DFT results

We ran DFT (LDA) on the (110) surface of Mn2ZnAl in P4/mmm (3.8 Å film) (remark: doubtful: it includes the strain energy of another functional's geometry) and found that its surface energy is 2.16 J/m2.
We ran DFT (LDA) on the (0001) surface of Li3Ga2 in R-3m (9.2 Å film) (remark: doubtful: it includes the strain energy of another functional's geometry) and found that its surface energy is 2.08 J/m2.
When YKS2 (11-20) in R-3m (4.0 Å thick film) is calculated with AM05, the surface energy is 0.53 J/m2.
When AlYSi (1 0 0) in Cmcm (6.0 Å thick film) is calculated with DFT-PBE (remark: doubtful: it includes the strain energy of another functional's geometry), the surface energy is 1.27 J/m2.
We ran revPBE on PtFeSi2 (0 0 1) in P2_1 (14.0 Å thick film) (remark: doubtful: it includes the strain energy of another functional's geometry) and found that its surface energy is 1.35 J/m2.
When the (001) surface of Nb2W5 in C2/m (15.7 Å film) is calculated with DFT-PBEsol, the surface energy is 3.71 J/m2.
We ran DFT-PBEsol on Ge2STe (0 1 0) in Cm (10.0 Å thick film) and found that its surface energy is 0.38 J/m2.
When a (10-11)-oriented surface of GST-124 (GeSb2Te4) in R-3m (7.3 Å thick film) is calculated with PET-MAD-S 1.6 (machine-learned potential), the surface energy is 0.20 J/m2.